Q: What does Boltzmann equation in the hybrid HSE06, with Si's mass set to 72.6 give for orthorhombic BeSiO3 (Aem2) (temperature: 300, grain: 20, mass of: Si, mass: 72.6)?
A: The direction-averaged lattice thermal conductivity κ_lat at 300 K from the HSE06 phonon BTE with one element's atomic mass altered is 34.33 W m-1 K-1, the κL along the highest-κL direction with one element's mass modified (BTE, HSE06, 300 K) is 42.24 W m-1 K-1, the lattice thermal conductivity along the least conductive direction at 300 K (BTE, HSE06, atomic mass of one element changed) is 28.22 W m-1 K-1, the lattice thermal conductivity anisotropy ratio κ_max/κ_min at 300 K (BTE, HSE06, one element's mass changed) is 1.50, the mean lattice thermal conductivity κl at 300 K from HSE06 Boltzmann transport, with all elements monoisotopic and one assigned a different mass is 34.67 W m-1 K-1 and the phonon ⟨Γ/ω⟩ at 300 K (HSE06, BTE, modified mass for one element) is 0.85 %.

Task: estimate the Boltzmann equation in the hybrid HSE06, with Zn's mass set to 24.3 result for tetragonal magnesium zinc vanadium oxide (Mg2ZnV2O8) (I-4) (temperature: 300, mass of: Zn, mass: 24.3).
Answer: direction-averaged lattice thermal conductivity κ_lat at 300 K from the HSE06 phonon BTE with one element's atomic mass altered 1.60 W m-1 K-1, κL along the highest-κL direction with one element's mass modified (BTE, HSE06, 300 K) 1.85 W m-1 K-1, lattice thermal conductivity along the least conductive direction at 300 K (BTE, HSE06, atomic mass of one element changed) 1.10 W m-1 K-1, lattice thermal conductivity anisotropy ratio κ_max/κ_min at 300 K (BTE, HSE06, one element's mass changed) 1.67, mean lattice thermal conductivity κl at 300 K from HSE06 Boltzmann transport, with all elements monoisotopic and one assigned a different mass 1.60 W m-1 K-1 and phonon ⟨Γ/ω⟩ at 300 K (HSE06, BTE, modified mass for one element) 5.26 %